First-principles data

Q: What does r2SCAN+D3(BJ) give for PbBaO2 (Pmc21, no. 26) (remark: doubtful: the cell and its end members may not have kept one structure)?
A: The energy of mixing from PbO and BaO in the Pbcm structure is -45.12 meV/atom.

Q: What does rev-vdW-DF2 give for BaPb3O4 (Pm) (remark: doubtful: the cell and its end members may not have kept one structure)?
A: The energy of mixing from PbO and BaO in the Pbcm structure is -34.53 meV/atom.